Simulation summary

Crystal; Space group; Case; Functional; Remark; ΔE_f [eV]
Pb7S5Se2; I4/mmm; neutral vacancy on the S sublattice (V(S)) (site 1 of 3), 28 atoms per supercell, pure elements as reference; DFT-PBEsol; -; 2.06
Ba2La2Co4O11; Pmmm; neutral vacancy on the Co sublattice (V(Co)) (6-fold site), 38 atoms per supercell, pure elements as reference; DFT-PBEsol; -; 1.89
CsCdVCl6; P312; neutral Xe interstitial (Xe(i)), 27 atoms per supercell, pure elements as reference; PET-OMat-S (machine-learned potential); -; 1.23
Sc2PbZrO6; R3; neutral Pb self-interstitial (Pb(i)), 30 atoms per supercell, pure elements as reference; MACE-MPA-0 (machine-learned potential); -; 5.34
HfZr3N2; Cmmm; neutral H interstitial (H(i)), 24 atoms per supercell, pure elements as reference; DFT (r2SCAN); -; -0.60
In4Al4As5Sb3; Cm; neutral Sb antisite on the In site (Sb(In)) (site 3 of 4), 32 atoms per supercell, pure elements as reference; PET-OMAD-S (machine-learned potential); -; 1.16
Ta6CoSn2; P31m; neutral Ta antisite on the Sn site (Ta(Sn)), 27 atoms per supercell, pure elements as reference; SG4; doubtful: it includes the strain energy of another functional's geometry; 1.49
Ti2MoC2Si; P-6m2; neutral Ti antisite on the Si site (Ti(Si)) (next to 6 Mo), 48 atoms per supercell, pure elements as reference; DFT (r2SCAN); -; 0.05
CaPt2ZnSi; P4/nmm; neutral vacancy on the Ca sublattice (V(Ca)), 30 atoms per supercell, pure elements as reference; DFT-PBEsol; -; 3.44
Ca2Pt4ZnSi3; P-4m2; neutral Ca antisite on the Zn site (Ca(Zn)), 40 atoms per supercell, pure elements as reference; WC; doubtful: it includes the strain energy of another functional's geometry; 0.42
Li2CoGeS4; Pc; neutral S self-interstitial (S(i)), 32 atoms per supercell, pure elements as reference; SOGGA; doubtful: it includes the strain energy of another functional's geometry; 0.78
Pt5InBi; P4/mmm; neutral vacancy on the In sublattice (V(In)), 28 atoms per supercell, pure elements as reference; DFT-PBEsol; -; 2.61
SrPd2Ga; R-3m; neutral vacancy on the Ga sublattice (V(Ga)) (site 1 of 2), 48 atoms per supercell, pure elements as reference; r2SCAN+D3(BJ)-ATM; -; 2.20
FeCo3Si4; R3; neutral Si-on-Fe antisite, 32-atom cell, from the pure elements; r2SCAN+rVV10; doubtful: it includes the strain energy of another functional's geometry; 2.40
Sn2Si6C5Ge3; Pm; neutral vacancy on the Si sublattice (V(Si)) (site 3 of 6), 32 atoms per supercell, pure elements as reference; hybrid DFT (HSE06); doubtful: it includes the strain energy of another functional's geometry; -1.49
Ta3Pd; Pm-3n; neutral vacancy on the Pd sublattice (V(Pd)), Pd-rich limit, 32-atom supercell; DFT (r2SCAN); -; 4.10
Mg3Ir2RhSn3; P-62m; neutral Mg antisite on the Sn site (Mg(Sn)), 27 atoms per supercell, pure elements as reference; optB88-vdW; doubtful: it includes the strain energy of another functional's geometry; -0.32
FeCo2PtNi4; P4mm; neutral vacancy on the Co sublattice (V(Co)), 32 atoms per supercell, pure elements as reference; PET-OMat-S (machine-learned potential); -; 1.59
Zn4S2SeTe; P3m1; neutral Zn-on-Te antisite (site 1 of 2), 48-atom cell, from the pure elements; DFT-PBEsol; -; 2.64
ZrPt6Ag; P4/mmm; neutral Pt antisite on the Ag site (Pt(Ag)), 32 atoms per supercell, pure elements as reference; BEEF-vdW; -; -0.03
Hf6CuZn5; C2/m; neutral Hf antisite on the Zn site (Hf(Zn)) (site 3 of 3), 24 atoms per supercell, pure elements as reference; DFT (LDA); doubtful: it includes the strain energy of another functional's geometry; 0.68
Li2PbGeSe4; I-42m; neutral Ge-on-Li antisite, 32-atom cell, from the pure elements; vdW-DF-cx; doubtful: it includes the strain energy of another functional's geometry; 2.89
In7P3As4; Imm2; neutral Cu interstitial, 28-atom cell, from the pure elements; hybrid DFT (HSE06); doubtful: it includes the strain energy of another functional's geometry; 1.71
V12Ga3Sn; Pmmm; neutral vanadium antisite on the Ga site (site 2 of 2), 32 atoms per supercell, pure elements as reference; MS-B86bl; doubtful: it includes the strain energy of another functional's geometry; 0.50
Ni6In2SnSb; P-6m2; neutral Sb-on-In antisite, 30-atom cell, from the pure elements; MACE-MPA-0 (machine-learned potential); -; -0.43
Mg3Hf2TiN6; C2/m; neutral Mg vacancy (site 2 of 2), 36-atom cell, from the pure elements; hybrid DFT (HSE06); doubtful: it includes the strain energy of another functional's geometry; 6.89
Ba2CaCr2O6; I4/mmm; neutral Cr vacancy, 44-atom cell, from the pure elements; DFT (r2SCAN); -; 3.15
Mo5RuAgAl; Pmm2; neutral Ag vacancy, 32-atom cell, from the pure elements; hybrid DFT (HSE06); doubtful: it includes the strain energy of another functional's geometry; 1.42
Ti3VSi2Ge2; Pmmm; neutral vacancy on the Ge sublattice (v(Ge)), 32 atoms per supercell, pure elements as reference; DFT (r2SCAN); -; 2.01
TiNi2Al; P63/mmc; neutral Ti antisite on the Ni site (Ti(Ni)), 32 atoms per supercell, pure elements as reference; DFT (LDA); doubtful: it includes the strain energy of another functional's geometry; 1.73
HfZrO4; I41md; neutral vacancy on the O sublattice (V(O)) (site 1 of 5), 24 atoms per supercell, pure elements as reference; optB86b-vdW; doubtful: it includes the strain energy of another functional's geometry; 6.28
Sr4CaTe5; I4/mmm; neutral Te self-interstitial (Te(i)), 30 atoms per supercell, pure elements as reference; AM05; doubtful: it includes the strain energy of another functional's geometry; 1.65